Calculated properties

MnSe2O5 (C2/c) | hybrid DFT (HSE06) | max abs(m) in Mn atomic spheres: 4.27 μ_B
Ac3MnO9Zn2 (P-3m1, no. 164) | hybrid DFT (HSE06) | max abs(m) in Mn atomic spheres: 2.61 μ_B | max abs(m) in O atomic spheres: 0.25 μ_B
MnO6Pb2Re (C2/m, no. 12) | hybrid DFT (HSE06) | max abs(m) in Mn atomic spheres: 4.21 μ_B | max abs(m) in Re atomic spheres: 0.40 μ_B
Li2NiO6Rh2 (C2/m, no. 12) | hybrid DFT (HSE06) | max abs(m) in Ni atomic spheres: 1.17 μ_B | max abs(m) in Rh atomic spheres: 0.37 μ_B | max abs(m) in O atomic spheres: 0.16 μ_B
CaCu3Ga2O12Ta2 (Pn-3, no. 201) | hybrid DFT (HSE06) | max abs(m) in Cu atomic spheres: 0.74 μ_B
NaAg5F8 (C2) | hybrid DFT (HSE06) | max abs(m) in Ag atomic spheres: 0.58 μ_B | max abs(m) in F atomic spheres: 0.10 μ_B
BaCl6CrNa (P312, no. 149) | hybrid DFT (HSE06) | max abs(m) in Cr atomic spheres: 2.77 μ_B
Ca2CoIrO6 (P2_1/c, no. 14) | hybrid DFT (HSE06) | max abs(m) in Co atomic spheres: 2.62 μ_B | max abs(m) in Ir atomic spheres: 1.21 μ_B | max abs(m) in O atomic spheres: 0.22 μ_B
Rb3NaFe2Cl8 (C2/m) | hybrid DFT (HSE06) | max abs(m) in Fe atomic spheres: 3.46 μ_B
MgFeSnF6 (C2) | hybrid DFT (HSE06) | max abs(m) in Fe atomic spheres: 3.43 μ_B
Br2Cl4TaTl2 (C2/m, no. 12) | hybrid DFT (HSE06) | max abs(m) in Ta atomic spheres: 0.54 μ_B
CrF6MnNa (P321, no. 150) | hybrid DFT (HSE06) | max abs(m) in Mn atomic spheres: 4.26 μ_B | max abs(m) in Cr atomic spheres: 2.44 μ_B
F5H2Hg (P1, no. 1) | hybrid DFT (HSE06) | max abs(m) in Hg atomic spheres: 0.33 μ_B | max abs(m) in F atomic spheres: 0.27 μ_B
BrCs2N2 (C2/m, no. 12) | hybrid DFT (HSE06) | max abs(m) in N atomic spheres: 0.14 μ_B
Ba2S4V (P2_1/m, no. 11) | hybrid DFT (HSE06) | max abs(m) in V atomic spheres: 0.88 μ_B
Mn2O9Ra3Ru (R3m, no. 160) | hybrid DFT (HSE06) | max abs(m) in Mn atomic spheres: 2.62 μ_B | max abs(m) in Ru atomic spheres: 1.14 μ_B | max abs(m) in O atomic spheres: 0.10 μ_B